First-principles data

Q: What does anisotropic Eliashberg theory in r2SCAN give for tetragonal YPt7Ge2 [No. 139]?
A: The superconducting temperature by anisotropic Eliashberg theory in r2SCAN is 0.0 K.

Q: What does anisotropic Eliashberg theory in r2SCAN give for Mg4Pt2GaGe [P-6m2]?
A: The superconducting temperature by anisotropic Eliashberg theory in r2SCAN is 0.0 K.

Task: estimate the anisotropic Eliashberg theory in r2SCAN result for monoclinic HfTi5N5 [No. 12].
Answer: superconducting temperature by anisotropic Eliashberg theory in r2SCAN 3.5 K

Q: What does anisotropic Eliashberg theory in r2SCAN give for monoclinic Sc5HfN6 [No. 12]?
A: The superconducting temperature by anisotropic Eliashberg theory in r2SCAN is 0.0 K.

Task: estimate the anisotropic Eliashberg theory in r2SCAN result for orthorhombic YRuB2 [No. 62].
Answer: superconducting temperature by anisotropic Eliashberg theory in r2SCAN 23.3 K
Measurements on it find a superconducting temperature of 7.8 K (LuRuB2 type).

Q: What does anisotropic Eliashberg theory in r2SCAN give for orthorhombic Pr2Cu2Ge3 [No. 63]?
A: The superconducting temperature by anisotropic Eliashberg theory in r2SCAN is 0.0 K.

Task: estimate the anisotropic Eliashberg theory in r2SCAN result for rhombohedral Mg6Al7 [No. 166].
Answer: superconducting temperature by anisotropic Eliashberg theory in r2SCAN 0.4 K

Task: estimate the anisotropic Eliashberg theory in r2SCAN result for tetragonal Ti4N5 [No. 87].
Answer: superconducting temperature by anisotropic Eliashberg theory in r2SCAN 15.5 K

Q: What does anisotropic Eliashberg theory in r2SCAN give for cubic Cu2HfIn [No. 225]?
A: The superconducting temperature by anisotropic Eliashberg theory in r2SCAN is 0.0 K.

Task: estimate the anisotropic Eliashberg theory in r2SCAN result for monoclinic RhPd3Bi8 [No. 10].
Answer: superconducting temperature by anisotropic Eliashberg theory in r2SCAN 0.3 K

Task: estimate the anisotropic Eliashberg theory in r2SCAN result for trigonal YSc2S3 [No. 164].
Answer: superconducting temperature by anisotropic Eliashberg theory in r2SCAN 7.2 K

Q: What does anisotropic Eliashberg theory in r2SCAN give for monoclinic Ti8ON3 [No. 12]?
A: The superconducting temperature by anisotropic Eliashberg theory in r2SCAN is 9.3 K.

Task: estimate the anisotropic Eliashberg theory in r2SCAN result for Nb3MoSe8 [Pm].
Answer: superconducting temperature by anisotropic Eliashberg theory in r2SCAN 19.7 K

Q: What does anisotropic Eliashberg theory in r2SCAN give for tetragonal LaCuSbO [No. 129]?
A: The superconducting temperature by anisotropic Eliashberg theory in r2SCAN is 0.8 K.

Q: What does anisotropic Eliashberg theory in r2SCAN give for HfZr5Zn4 [P4mm]?
A: The superconducting temperature by anisotropic Eliashberg theory in r2SCAN is 0.1 K.

Task: estimate the anisotropic Eliashberg theory in r2SCAN result for orthorhombic Sc3Ni3Al [No. 63].
Answer: superconducting temperature by anisotropic Eliashberg theory in r2SCAN 0.0 K

Q: What does anisotropic Eliashberg theory in r2SCAN give for orthorhombic TmZr2Pb [No. 63]?
A: The superconducting temperature by anisotropic Eliashberg theory in r2SCAN is 0.0 K.

Task: estimate the anisotropic Eliashberg theory in r2SCAN result for monoclinic Ti2V3C4 [No. 12].
Answer: superconducting temperature by anisotropic Eliashberg theory in r2SCAN 0.3 K

Q: What does anisotropic Eliashberg theory in r2SCAN give for La2Y2Rh3 [I213]?
A: The superconducting temperature by anisotropic Eliashberg theory in r2SCAN is 1.3 K.

Task: estimate the anisotropic Eliashberg theory in r2SCAN result for orthorhombic Zr3Co3In [No. 63].
Answer: superconducting temperature by anisotropic Eliashberg theory in r2SCAN 0.5 K

Task: estimate the anisotropic Eliashberg theory in r2SCAN result for Ti6ON [P-31c].
Answer: superconducting temperature by anisotropic Eliashberg theory in r2SCAN 0.0 K

Task: estimate the anisotropic Eliashberg theory in r2SCAN result for La5AsS4 [I4/mmm].
Answer: superconducting temperature by anisotropic Eliashberg theory in r2SCAN 0.1 K

Q: What does anisotropic Eliashberg theory in r2SCAN give for cubic ErTl [No. 221]?
A: The superconducting temperature by anisotropic Eliashberg theory in r2SCAN is 0.6 K.

Task: estimate the anisotropic Eliashberg theory in r2SCAN result for cubic Li3Au13 [No. 229].
Answer: superconducting temperature by anisotropic Eliashberg theory in r2SCAN 0.0 K

Task: estimate the anisotropic Eliashberg theory in r2SCAN result for Zr5NbC6 [C2/m].
Answer: superconducting temperature by anisotropic Eliashberg theory in r2SCAN 0.3 K

Q: What does anisotropic Eliashberg theory in r2SCAN give for tetragonal HoPt7Si2 [No. 139]?
A: The superconducting temperature by anisotropic Eliashberg theory in r2SCAN is 0.0 K.

Task: estimate the anisotropic Eliashberg theory in r2SCAN result for W3CoB3 [Cmcm].
Answer: superconducting temperature by anisotropic Eliashberg theory in r2SCAN 0.2 K

Q: What does anisotropic Eliashberg theory in r2SCAN give for trigonal dimolybdenum carbide (Mo2C) [No. 162]?
A: The superconducting temperature by anisotropic Eliashberg theory in r2SCAN is 15.4 K.
When Mo2C (phase not stated) is measured, the superconducting temperature is 2.78 K.

Q: What does anisotropic Eliashberg theory in r2SCAN give for hexagonal Ti4SiN3 [No. 194]?
A: The superconducting temperature by anisotropic Eliashberg theory in r2SCAN is 7.1 K.

Task: estimate the anisotropic Eliashberg theory in r2SCAN result for SrPd2Ge2 [I4/mmm].
Answer: superconducting temperature by anisotropic Eliashberg theory in r2SCAN 3.5 K
In experiments on it, the superconducting temperature is 3 K (ThCr2Si2 type, polycrystal, onset, magnetic susceptibility).

Task: estimate the anisotropic Eliashberg theory in r2SCAN result for orthorhombic Nb4SnC2 [No. 63].
Answer: superconducting temperature by anisotropic Eliashberg theory in r2SCAN 7.1 K

Task: estimate the anisotropic Eliashberg theory in r2SCAN result for trigonal ZrNb2C3 [No. 164].
Answer: superconducting temperature by anisotropic Eliashberg theory in r2SCAN 8.5 K